First-principles data

r2SCAN gives NbCuNi6 (Cmmm, #65) an average distance d_avg from Cu to the 12 nearest atoms of 2.512 Å.
r2SCAN gives Co9CuPd2 (Immm, #71) an average distance d_avg from Cu to the 12 nearest atoms of 2.514 Å.